Simulation summary

Task: estimate the result of a mean-field microkinetic model on optB88-vdW//rev-vdW-DF2 (worse than guessing on published processes) for thermal atomic layer deposition of ruthenium on Ru(10-11) from (ethylbenzene)(1,3-cyclohexadiene)ruthenium and then O3 (doses: 10 Pa for 2 s then 100 Pa for 10 s, with 5 s purges, PhEt: ethylbenzene, chd: 1,3-cyclohexadiene) (remark: this model missed its lab check; the model has no sink for the precursor's carbon, so any that stays limits growth; no sign that the precursor is stable; saturation is unsure, as dense layers rebuild the surface).
Answer: highest temperature of the ALD window (scanned from 50 to 400 °C) 400 °C

Q: What does a mean-field microkinetic model on optB88-vdW//rev-vdW-DF2 (worse than guessing on published processes) give for the Ir(MeCp)(COD)/N2H4 process for thermal ALD of Ir on Ir(100) (doses: 10 Pa for 2 s then 100 Pa for 10 s, with 5 s purges, cod: 1,5-cyclooctadiene) (remark: this model missed its lab check; the model has no sink for the precursor's carbon, so any that stays limits growth; no sign that the precursor is stable)?
A: The highest temperature of the ALD window (scanned from 50 to 400 °C) is 400 °C.